Computed values

anisotropic Eliashberg theory in r²SCAN run on Ag3MgY4 (space group Pmmm) finished: superconducting temperature by anisotropic Eliashberg theory in r2SCAN, with any correction for spin-orbit coupling = 0.7 K
anisotropic Eliashberg theory in r²SCAN run on V8Mo4Cr (space group C2/m) finished: superconducting temperature by anisotropic Eliashberg theory in r2SCAN, with any correction for spin-orbit coupling = 4.3 K
anisotropic Eliashberg theory in r²SCAN run on Ni3Sn-type Al3La finished: superconducting temperature by anisotropic Eliashberg theory in r2SCAN, with any correction for spin-orbit coupling = 0.0 K
anisotropic Eliashberg theory in r²SCAN run on AlZr3N (space group Cmcm) finished: superconducting temperature by anisotropic Eliashberg theory in r2SCAN, with any correction for spin-orbit coupling = 0.3 K
anisotropic Eliashberg theory in r²SCAN run on InRhCa (space group Pnma) finished: superconducting temperature by anisotropic Eliashberg theory in r2SCAN, with any correction for spin-orbit coupling = 0.0 K
anisotropic Eliashberg theory in r²SCAN run on AgBaGe (space group Imm2) finished: superconducting temperature by anisotropic Eliashberg theory in r2SCAN, with any correction for spin-orbit coupling = 0.0 K
anisotropic Eliashberg theory in r²SCAN run on Mo2TiB2 (space group P4/mbm) finished: superconducting temperature by anisotropic Eliashberg theory in r2SCAN, with any correction for spin-orbit coupling = 0.0 K
anisotropic Eliashberg theory in r²SCAN run on Sr2ZnSi3 (space group Fmmm) finished: superconducting temperature by anisotropic Eliashberg theory in r2SCAN, with any correction for spin-orbit coupling = 7.8 K
anisotropic Eliashberg theory in r²SCAN run on Ti3C2P (space group P6_3/mmc) finished: superconducting temperature by anisotropic Eliashberg theory in r2SCAN, with any correction for spin-orbit coupling = 0.5 K
anisotropic Eliashberg theory in r²SCAN run on Y3NiZn3Ge2 (space group P-62m) finished: superconducting temperature by anisotropic Eliashberg theory in r2SCAN, with any correction for spin-orbit coupling = 0.2 K
anisotropic Eliashberg theory in r²SCAN run on GaGeO2 (space group R3m) finished: superconducting temperature by anisotropic Eliashberg theory in r2SCAN, with any correction for spin-orbit coupling = 5.9 K
anisotropic Eliashberg theory in r²SCAN run on AlMg (space group P4/mmm) finished: superconducting temperature by anisotropic Eliashberg theory in r2SCAN, with any correction for spin-orbit coupling = 0.6 K
anisotropic Eliashberg theory in r²SCAN run on LaNi2Si2 (space group P4/nmm), spin-orbit: if heavy finished: superconducting temperature by anisotropic Eliashberg theory in r2SCAN, with any correction for spin-orbit coupling = 1.6 K
anisotropic Eliashberg theory in r²SCAN run on Zn3CaSr (space group Cmcm) finished: superconducting temperature by anisotropic Eliashberg theory in r2SCAN, with any correction for spin-orbit coupling = 1.0 K
anisotropic Eliashberg theory in r²SCAN run on RhKAs (space group P4/nmm) finished: superconducting temperature by anisotropic Eliashberg theory in r2SCAN, with any correction for spin-orbit coupling = 0.2 K
anisotropic Eliashberg theory in r²SCAN run on Ti2Mo3 (space group I4/mmm), spin-orbit: if heavy finished: superconducting temperature by anisotropic Eliashberg theory in r2SCAN, with any correction for spin-orbit coupling = 14.5 K
anisotropic Eliashberg theory in r²SCAN run on Mo4N3 (space group Imm2) finished: superconducting temperature by anisotropic Eliashberg theory in r2SCAN, with any correction for spin-orbit coupling = 11.4 K
anisotropic Eliashberg theory in r²SCAN run on Ca2Pd3 (space group R-3m), spin-orbit: if heavy finished: superconducting temperature by anisotropic Eliashberg theory in r2SCAN, with any correction for spin-orbit coupling = 0.0 K
anisotropic Eliashberg theory in r²SCAN run on Zn4Cu4Ca3 (space group Immm), spin-orbit: if heavy finished: superconducting temperature by anisotropic Eliashberg theory in r2SCAN, with any correction for spin-orbit coupling = 0.0 K
anisotropic Eliashberg theory in r²SCAN run on GaNb3C (space group Cmcm) finished: superconducting temperature by anisotropic Eliashberg theory in r2SCAN, with any correction for spin-orbit coupling = 2.1 K
anisotropic Eliashberg theory in r²SCAN run on La3N2S (space group P-3m1) finished: superconducting temperature by anisotropic Eliashberg theory in r2SCAN, with any correction for spin-orbit coupling = 0.0 K
anisotropic Eliashberg theory in r²SCAN run on Li8Cd3 (space group R-3m) finished: superconducting temperature by anisotropic Eliashberg theory in r2SCAN, with any correction for spin-orbit coupling = 1.7 K
anisotropic Eliashberg theory in r²SCAN run on In7Mg2 (space group P-31m) finished: superconducting temperature by anisotropic Eliashberg theory in r2SCAN, with any correction for spin-orbit coupling = 3.0 K
anisotropic Eliashberg theory in r²SCAN run on Ni2AgSi4 (space group R-3m) finished: superconducting temperature by anisotropic Eliashberg theory in r2SCAN, with any correction for spin-orbit coupling = 0.0 K
anisotropic Eliashberg theory in r²SCAN run on In6Ni4Y (space group I-42m) finished: superconducting temperature by anisotropic Eliashberg theory in r2SCAN, with any correction for spin-orbit coupling = 0.0 K
anisotropic Eliashberg theory in r²SCAN run on Cu8Si (space group I4/mmm) finished: superconducting temperature by anisotropic Eliashberg theory in r2SCAN, with any correction for spin-orbit coupling = 0.0 K
anisotropic Eliashberg theory in r²SCAN run on Pd3Mg2Sc3 (space group P6_3/mcm) finished: superconducting temperature by anisotropic Eliashberg theory in r2SCAN, with any correction for spin-orbit coupling = 2.5 K
anisotropic Eliashberg theory in r²SCAN run on rock-salt ScS (space group Fm-3m), spin-orbit: if heavy finished: superconducting temperature by anisotropic Eliashberg theory in r2SCAN, with any correction for spin-orbit coupling = 9.2 K
anisotropic Eliashberg theory in r²SCAN run on Ti6ON (space group P-31c) finished: superconducting temperature by anisotropic Eliashberg theory in r2SCAN, with any correction for spin-orbit coupling = 0.0 K
anisotropic Eliashberg theory in r²SCAN run on Ti4BN3 (space group Cmcm), spin-orbit: if heavy finished: superconducting temperature by anisotropic Eliashberg theory in r2SCAN, with any correction for spin-orbit coupling = 9.3 K
anisotropic Eliashberg theory in r²SCAN run on In3Sr4 (space group R-3) finished: superconducting temperature by anisotropic Eliashberg theory in r2SCAN, with any correction for spin-orbit coupling = 0.9 K
anisotropic Eliashberg theory in r²SCAN run on Ga10NiLa3 (space group Immm), spin-orbit: if heavy finished: superconducting temperature by anisotropic Eliashberg theory in r2SCAN, with any correction for spin-orbit coupling = 0.0 K